rutile TiO2 [P4_2/mnm], missing titanium atom, charge -3, spin 1/2, about C1 symmetry, nucleus: Ti with 6 O at 1.75 to 2.14 Å, 1.98 Å from the atom with the most spin by r2SCAN on HSE06 geometries (remark: this charge is never the stable one; the sign means little, as η is near 1) => C_Q(⁴⁷Ti) 20.5 MHz